Si(100)-2×1 saturated with one NH2 and one H per dimer (NH2 groups aligned on one side of the row), band of the antisymmetric N-H stretch of NH2 bonded to Hf and Si (one mode per cell) at the reacting site after the step N-H* + Hf(NEtMe)4 → N-Hf(NEtMe)3* + HNEtMe, computational cell 1.2 nm² in area; r2SCAN+rVV10 (remark: the product may have lower forms); harmonic frequency: 3461 1/cm; ν_anh (Morse estimate): 3300 1/cm; harmonic freq. (deuterated, H → D): 2545 1/cm
zinc-blende GaAs (F-43m), N on As's site next to Si on As's site, charge -1, Cs symmetry, local vibrational mode: the 3rd highest of 6; DFT-r2SCAN; harmonic vibrational frequency: 426 1/cm; harmonic wavenumber for a supercell of 64 lattice sites with single-k-point sampling: 429 1/cm; harmonic frequency ω with nitrogen-15 substituted for the defect's nitrogen-14 atom: 413 1/cm
β-Si3N4(0001) with 6.0 NH2 and 6.0 NH per nm², band of the C-N stretch of N bonded to C and Mo (mixed with the Mo-N stretch of N bonded to C and Mo; the higher in wavenumber of 2 such; one mode per cell) at the reacting site after the step N-H* + Mo(NtBu)2(NMe2)2 → N-Mo(NtBu)2(NMe2)* + HNMe2, 1.5 nm² cell; rev-vdW-DF2 (remark: such values missed their lab check in r2SCAN+rVV10; the product may have lower forms); harmonic frequency: 1246 1/cm
ferroelectric orthorhombic HfO2, carbon on the oxygen site, charge +1, at a 4-fold site of O, C1 symmetry, local vibrational mode: the only one, mainly a stretch of O-C; HSE06 at r2SCAN's lattice (remark: its lab check passed, but had no case like this); harmonic vibrational frequency: 988 1/cm
bare GaN(10-10), band of the antisymmetric Ga-N stretch of N bonded to three Ga and Hf (mixed with the motion of the slab's own bonds; Ga-N stretch of N bonded to three Ga and Hf; the 2nd highest in wavenumber of 3 such; 2 modes per cell) at the reacting site after the step HfCl4 → HfCl3* + Cl*, computational cell 1.0 nm² in area; DFT-PBEsol (remark: the product may have lower forms); mean harmonic wavenumber weighted by IR intensity: 602 1/cm
bare (110)-oriented Mo, band of the skeletal bend at B bonded to two F and Mo (the higher in wavenumber of 2 such; one mode per cell) at the reacting site before the step F* + BF2* → BF3 (earlier: BF3 dissociates at its bond to F), computational cell 1.1 nm² in area; DFT-PBEsol (remark: such values missed their lab check in r2SCAN+rVV10); harmonic frequency: 531 1/cm
α-cristobalite SiO2(101) with 4.9 single silanols per nm², band of the Si-O stretch of OH bonded to Si (mixed with the bend of OH bonded to Si; motion of the slab's own bonds; one mode per cell) at the reacting site before the step Hf-O-H* + Zr(NMe2)4 → Hf-O-Zr(NMe2)3* + HNMe2 (earlier: HfCl4 binds at O-H and loses Cl as HCl, then H2O replaces the grafted group's Cl with OH, releasing HCl (three times)), 1.6 nm² cell; r2SCAN+rVV10 (remark: such values missed their lab check in r2SCAN+rVV10); harmonic frequency: 934 1/cm
bare (111)-oriented Rh, band of the symmetric Mo-O stretch of O bonded to Mo and Rh (one mode per cell) at the reacting site after the step MoO2Cl2 → MoO2Cl* + Cl*, computational cell 1.0 nm² in area; DFT-PBEsol (remark: such values missed their lab check in r2SCAN+rVV10; the product may have lower forms); harmonic frequency: 808 1/cm